Simulation summary

Q: What does r2SCAN give for IrCa2SrO5 (#71)?
A: The CBM effective mass is 0.96 m_e.

Q: What does r2SCAN+rVV10 give for ThHTeBr (R3m)?
A: The magnitude of the H quadrupole coupling constant is 0.031 MHz, the highest zero-field quadrupole resonance frequency of the H nuclei is 0.023 MHz, the Vzz(Te) is 2.67 ×10²¹ V/m², the asymmetry parameter of the electric field gradient at Te is 0.00, the Vzz(Br) is 1.05 ×10²¹ V/m² and the asymmetry parameter of the electric field gradient at Br is 0.00.

Q: What does r2SCAN give for AlZr2Ge3 (#38) (remark: metallic, and in good metals electrons carry most of the heat)?
A: The bulk/shear modulus ratio is 1.41, the speed of longitudinal sound waves is 5.90 km s⁻¹, the transverse acoustic velocity is 3.56 km s⁻¹, the mean sound velocity vm is 3.94 km s⁻¹, the characteristic Debye temperature Θ is 446 K and the lower limit of lattice thermal conductivity is 1.0 W/m-K.

Task: estimate the r2SCAN result for Gd2VO4(PO4) (I-4m2).
Answer: magnetic ordering (Curie) temperature 3.3 K, mean-field transition temperature TMF 5.2 K, paramagnetic Curie–Weiss temperature -5.0 K and bandwidth of spin-wave excitations 0.43 meV

Q: What does r2SCAN give for Nb3BP (Cmcm)?
A: The K0 is 211 GPa.

Task: estimate the r2SCAN result for CoFe2 (#12).
Answer: density of states at the Fermi level 0.35 per eV per atom

Q: What does r2SCAN give for Nb2TiBi2PbSrO12 (#107)?
A: The E_form is -2.48 eV atom⁻¹.

Task: estimate the r2SCAN+U result for Cs2ZnNiF6 (R-3m).
Answer: E_form -2.71 eV atom⁻¹